Computed values

SrNiIn$_6$ (space group P4/mmm, tetragonal); r²SCAN; 400–700 nm absorption cross section per volume of a sphere in water in the small-particle limit: 12 μm²/μm³; 700–1350 nm absorption cross section per volume of a sphere in water in the small-particle limit: 5.3 μm²/μm³
Y$_2$Cu$_2$Si$_3$ (space group Cmcm, orthorhombic); r²SCAN; 400–700 nm absorption cross section per volume of a sphere in water in the small-particle limit: 12 μm²/μm³; 700–1350 nm absorption cross section per volume of a sphere in water in the small-particle limit: 4.8 μm²/μm³
Sc$_2$ZnAl$_9$ (space group P4/mmm, tetragonal); r²SCAN; 400–700 nm absorption cross section per volume of a sphere in water in the small-particle limit: 8.8 μm²/μm³; 700–1350 nm absorption cross section per volume of a sphere in water in the small-particle limit: 3.2 μm²/μm³
Sn$_2$TaNbSe$_4$ (space group P-6m2, hexagonal); r²SCAN; 400–700 nm absorption cross section per volume of a sphere in water in the small-particle limit: 17 μm²/μm³; 700–1350 nm absorption cross section per volume of a sphere in water in the small-particle limit: 6.9 μm²/μm³
HfWZn$_4$ (space group F-43m, cubic); r²SCAN; 400–700 nm absorption cross section per volume of a sphere in water in the small-particle limit: 12 μm²/μm³; 700–1350 nm absorption cross section per volume of a sphere in water in the small-particle limit: 5.7 μm²/μm³
AcRuSiH (space group P4/nmm, tetragonal); r²SCAN; 400–700 nm absorption cross section per volume of a sphere in water in the small-particle limit: 17 μm²/μm³; 700–1350 nm absorption cross section per volume of a sphere in water in the small-particle limit: 7.9 μm²/μm³
Ca$_3$Ga$_2$Si$_3$ (space group Cmcm, orthorhombic); r²SCAN; 400–700 nm absorption cross section per volume of a sphere in water in the small-particle limit: 13 μm²/μm³; 700–1350 nm absorption cross section per volume of a sphere in water in the small-particle limit: 8.4 μm²/μm³
Ni$_8$GaGe$_2$ (space group C2/m, monoclinic); r²SCAN; 400–700 nm absorption cross section per volume of a sphere in water in the small-particle limit: 22 μm²/μm³; 700–1350 nm absorption cross section per volume of a sphere in water in the small-particle limit: 5.0 μm²/μm³
BaGa$_4$Al$_3$ (space group P4/mmm, tetragonal); r²SCAN; 400–700 nm absorption cross section per volume of a sphere in water in the small-particle limit: 10 μm²/μm³; 700–1350 nm absorption cross section per volume of a sphere in water in the small-particle limit: 3.1 μm²/μm³
TiMoP$_2$ (space group Imm2, orthorhombic); r²SCAN; 400–700 nm absorption cross section per volume of a sphere in water in the small-particle limit: 11 μm²/μm³; 700–1350 nm absorption cross section per volume of a sphere in water in the small-particle limit: 3.6 μm²/μm³
La$_2$IrGe$_3$ (space group P6/mmm, hexagonal); r²SCAN; 400–700 nm absorption cross section per volume of a sphere in water in the small-particle limit: 15 μm²/μm³; 700–1350 nm absorption cross section per volume of a sphere in water in the small-particle limit: 5.6 μm²/μm³
MnFe$_2$Ni (space group I4/mmm, tetragonal); r²SCAN; 400–700 nm absorption cross section per volume of a sphere in water in the small-particle limit: 9.1 μm²/μm³; 700–1350 nm absorption cross section per volume of a sphere in water in the small-particle limit: 3.6 μm²/μm³
Sc6RuTe2 (space group P-62m); r²SCAN; 400–700 nm absorption cross section per volume of a sphere in water in the small-particle limit: 17 μm²/μm³; 700–1350 nm absorption cross section per volume of a sphere in water in the small-particle limit: 6.2 μm²/μm³
Ca2Ag2Ga (space group C2/m); r²SCAN; 400–700 nm absorption cross section per volume of a sphere in water in the small-particle limit: 30 μm²/μm³; 700–1350 nm absorption cross section per volume of a sphere in water in the small-particle limit: 5.2 μm²/μm³
B2 RuGa (space group Pm-3m, cubic); r²SCAN; 400–700 nm absorption cross section per volume of a sphere in water in the small-particle limit: 21 μm²/μm³; 700–1350 nm absorption cross section per volume of a sphere in water in the small-particle limit: 7.2 μm²/μm³
Ac$_3$SnN (space group Pm-3m, cubic); r2SCAN+rVV10; 400–700 nm absorption cross section per volume of a sphere in water in the small-particle limit: 19 μm²/μm³; 700–1350 nm absorption cross section per volume of a sphere in water in the small-particle limit: 8.3 μm²/μm³